DFT results

We ran rev-vdW-DF2 on NH2/TaSi2(10-12) (Si-terminated) and found that its shortest N–Si bond length between adsorbate and surface is 1.82 Å, its shortest N–Ta bond length between adsorbate and surface is 2.30 Å and its N–H bond length in the adsorbate is 1.02 Å.

We ran DFT-PBEsol on wurtzite Al0.75Sc0.25N with La on 16.7% of the cation sites ((0001) film at -2% biaxial strain, one quasi-random Al28Sc12La8N48 cell) (remark: not checked against measurements) and found that its √(C33^D/ρ) is 7.63 km s⁻¹.

When the reaction [C4H9O3P]H* + MoCl5 → [C4H9O3P]MoCl4* + HCl at a full inhibitor layer of butylphosphonic acid (bound by BuPO3H2 + H* → PC4H10O3* + H2; 5.1 per nm²), less one molecule per cell, on Si(100)-2×1:H, with a single H on every dimer atom (1.18 nm² cell) is calculated with r²SCAN+rVV10 (remark: not checked against measurements), the ΔE, separated reactants → separated products is 0.29 eV.

When Ru self-diffusion along the Σ13 (31-40)[0001] symmetric tilt grain boundary in hcp Ru is calculated with DFT-r2SCAN (remark: this method missed its lab check), the vacancy formation energy of Ru is 1.42 eV and the SIA formation energy of Ru is 2.00 eV.

When Mg on Al's site at the intrinsic stacking fault on (111) in AlAs (F-43m) (charge -1) is calculated with PBEsol on r²SCAN geometries (remark: not checked against measurements), the dopant segregation energy at the site closest to the fault plane, taken from the side of the polar fault with the lower dopant energy, negative values meaning segregation is favored is -0.007 eV and the minimum segregation energy over sites near the planar fault, for the side of the polar fault on which the defect has the lower energy, negative if bound to the fault is -0.016 eV.

We ran ωB97M-V//ωB97X-D3(BJ) on the gas-phase dissociation HfCl2(NEt2)⁻ → HfCl2⁻ + NEt2 (remark: not checked against measurements) and found that its 0 K dissociation energy is 3.51 eV.

We ran RPBE//r²SCAN+rVV10 on the reaction Mg* + 2 Cl* + CO(g) → Mg vacancy + MgCl2(CO)(g) at a top Mg atom (originally bonded to 5 Cl) on (10-14) MgCl2 (1.56 nm² cell) (remark: not checked against measurements) and found that its net reaction energy per atom removed is 1.67 eV.

We ran PBEsol ΔSCF on r²SCAN+rVV10 geometries on a Ga atom (in C2H6GaO; bonded to C and O, and to 2 O of the surface) of the adsorbed product of the step O-GaEt2* + H2O → O-GaEt(OH)* + C2H6 (earlier: GaEt3 binds at O-H and loses Et as C2H6) on a-InGaZnO4 with OH coverage of 6.9 nm⁻² (coverage 0.86 per nm²) (remark: its lab check passed, but had no case like this; one small patch, and a learned potential made the glass; the surface is metastable, as it has a lower form; its calibration, in a metal, may not carry over; the product may have lower forms) and found that its Ga 2p3/2 core-electron binding energy (CEBE) from the adsorbate-free substrate's vacuum level on a scale anchored to one measured line is 1122.15 eV.

We ran BEEF-vdW on rev-vdW-DF2 geometries on an ordered monolayer of the sulfonic acid C8H18O3S (R-SO3H → RSO3* + ½ H2, R = octyl) on unmodified tungsten (110) (3.54 molecules per nm², 1 per cell) (remark: this kind of calculation missed its lab check; such changes were mostly too negative) and found that its WF shift vs. uncoated substrate is -2.99 eV.

We ran HSE06 on r²SCAN geometries on an H on metal at an O vacancy holding two H (charge +2) in amorphous In-Ga-Zn oxide (In:Ga:Zn = 1:3:2) (remark: such values missed their lab check, which had only other elements; a learned potential made the glass; some sites include a lasting rearrangement of the glass) and found that its ²H C_Q magnitude (mean of 6 sites) is 0.070 MHz, its smallest ²H NMR quadrupolar coupling magnitude C_Q in a set of 6 sites is 0.033 MHz, its ²H quadrupole coupling e²qQ/h (C_Q), largest magnitude among 6 sites is 0.106 MHz and its variability (1 SD) in the magnitude of the ²H QCC (C_Q) across 6 sites is 0.025 MHz.

When the reaction Al(HCOO)* + HCOOH(g) → Al(HCOO)2* + H* (on O) at a top Al atom (originally bonded to 3 O) on adsorbate-free amorphous Al2O3 (1.11 nm² cell) is calculated with r²SCAN+rVV10 (remark: not checked against measurements; one patch of a glass that a learned potential made), the reaction energy of ligand uptake is -2.73 eV.

We ran B2GP-PLYP-D3(BJ)//ωB97X-D3(BJ) on the gas-phase dissociative ionization e⁻ + AlBr2I → AlBrI + Br⁺ + 2 e⁻ (remark: not checked against measurements) and found that its 0 K thermochemical limit for the reaction is 15.77 eV.

We ran optB88-vdW//r²SCAN+rVV10 on the reaction Mo(MeCp)(CO)2(NO) → O* + C8H7MoNO2* (Mo(MeCp)(CO)2(NO) = dicarbonyl(methylcyclopentadienyl)(nitrosyl)molybdenum) at a full inhibitor layer of acetylacetone (enol) (bound by Hacac → C5H7O2* + ½ H2; 3.4 per nm²), less one molecule per cell, on bare TiN(100) (1.78 nm² cell) (remark: not checked against measurements) and found that its final-state energy with products adsorbed, relative to reactants at infinite separation is -2.70 eV.

We ran DFT-HSE06 on HfO2:Si (polar orthorhombic, Pca2_1) with Si on 3.12% of cation sites and 3.12% of O sites vacant, the vacancies uncompensated (stress-free, one quasi-random Hf31SiO62 cell) (remark: not checked against measurements) and found that its a-axis length is 5.244 Å, its lattice parameter b is 5.012 Å and its lattice constant c is 5.025 Å.

When the initial uptake of (2,4-dimethylpentadienyl)(ethylcyclopentadienyl)ruthenium after the inhibitor acetylacetone (enol) (100 Pa; a full layer wherever it stays) on TiN(100) (bare) vs. a-Si3N4 (NH2: 4.3 nm⁻², NH: 4.3 nm⁻²) (precursor at 10 Pa) is calculated with transition-state theory on r²SCAN+rVV10 (no better than guessing on published processes) (remark: this method missed its lab check on sticking probabilities; first steps on ideal surfaces, not a film's selectivity; one patch of a glass that a learned potential made; the slab has a lower form; this approach missed its lab check on selectivity; uptake on Si3N4 may be too low; uptake on TiN(100) is rough), the lg of the uptake rate on TiN(100) relative to that on Si3N4, at 250 °C is -36.3 and the lg of the uptake rate on TiN(100) relative to that on Si3N4, at 350 °C is -31.4.

We ran rev-vdW-DF2//r²SCAN+rVV10 on the etch step (*N)2(*NH)Si(NH2) + HF(g) + NH3(g) → (*N)(*NH)SiF(NH2) + *NH + NH3(g) (HF breaking the Si-N back bond (to *N), with NH3 as the proton's relay) on β-Si3N4(0001) surface with 6.0 NH2 and 6.0 NH groups per nm² (1.50 nm² cell) (remark: r2SCAN+rVV10 missed its lab check on barriers; a better way to the gas may need less) and found that its effective barrier including desorption, defined as the largest rise from any state to a later state is 1.91 eV.